Compound & Space group & System & Functional & Remark & Result & experimental value \\
\hline
ZrTiNb$_2$N$_4$ & P3m1 & (11$\bar{2}$0) facet, slab thickness = 4.5 Å & r²SCAN+D3(BJ)-ATM & - & work function 3.79 eV & - \\
CaTiIr$_2$Ge & I$\bar{4}$m2 & neutral Ir vacancy, 25-atom host supercell & MS0 & - & density of states within about 0.4 eV of the Fermi level 0.666 states/eV per atom & - \\
La$_2$Cu$_3$Ga$_6$ & P$\bar{6}$2m & (10$\bar{1}$0) facet, slab thickness = 13.1 Å & r2SCAN meta-GGA & - & mean distance to the nearest neighbour 2.586 Å; distance between the film's outermost nuclei 11.08 Å; shortest distance between two atoms 2.356 Å & - \\
Rh$_4$CoNi$_4$ & I4/mmm & (100) facet, slab thickness = 7.6 Å & DFT (PBEsol) & doubtful & surface energy 2.41 J/m² & - \\
Mg$_2$Hg$_2$Pb$_3$GeAs$_8$ & C2 & - & HSE06 hybrid DFT & doubtful: it includes the strain energy of another functional's geometry & energy of mixing from MgHgPb2As4 and MgHgGe2As4 in the I-4 structure 9.093 meV/atom & - \\
ZrTi$_2$In$_5$ & I4/mmm & neutral Zr-on-In antisite (next to 6 In, 4 Ti and 2 Zr), 32-atom host supercell & HSE06 hybrid DFT & - & density of states within about 0.4 eV of the Fermi level 0.455 states/eV per atom & - \\
Ta$_4$NbCN$_4$ & P3m1 & neutral Ta vacancy (site 2 of 4), 40-atom host supercell & TPSS & - & density of states within about 0.4 eV of the Fermi level 0.353 states/eV per atom & - \\
HfCoSi & Pnma & (001) surface, 10.5 Å film & BEEF-vdW & - & work function 3.84 eV & - \\
ZnTe & F-43m & W substituting for Zn, 1 in 16 & HSE06 hybrid DFT & doubtful & calculated widest gap near the Fermi level 1.248 eV & undoped ZnTe (F-43m): band gap = 2.3 eV (300 K) \\
SrCa$_3$Pt & Pm$\bar{3}$m & Ag-on-Pt substitution, 12.5% Ag doping & r2SCAN meta-GGA & - & lattice constant a 5.741 Å; mean distance from the doped site to its 6 nearest neighbours 2.967 Å; change in volume per atom 1.466 % & - \\
Ca$_3$Mg$_8$La & R3m & - & WC & - & density of states within about 0.4 eV of the Fermi level 0.752 states/eV per atom & - \\
La$_4$Au$_3$Ag & Pm & Cd-on-Ag substitution, 1-in-4 replacement & MACE-MPA-0 (machine-learned potential) & - & substitution energy 0.15 eV & - \\
Au$_3$Ag$_2$Sn$_2$ & C2/m & (001) facet, slab thickness = 12.7 Å & DFT (PBEsol) & - & work function 4.72 eV & - \\
InGa$_6$P$_7$ & Imm2 & neutral P vacancy (site 3 of 4), 28-atom supercell, referenced to the pure elements & r²SCAN+D3(BJ)-ATM & - & defect formation energy 3.21 eV & - \\
BaCuSF & - & (100) film, about 8 Å thick & HLE17 & - & ionization potential 4.89 eV & - \\
Sc$_2$Hf$_3$N$_4$ & P$\bar{3}$m1 & (10$\bar{1}$1) facet, slab thickness = 10.8 Å & HSE06 hybrid DFT & doubtful: it includes the strain energy of another functional's geometry & surface energy 2.31 J/m² & - \\